TM run on CaY₃Ag₄ (P4/mmm), Ag(Y)⁰ (site 2 of 3), 32-atom supercell finished: electronic DOS in a window of about ±0.4 eV centered on the Fermi energy = 0.736 states/eV per atom
hybrid DFT (HSE06) run on Bi₃InS₆ (P2₁/m) finished: computed electronic band gap = 1.3 eV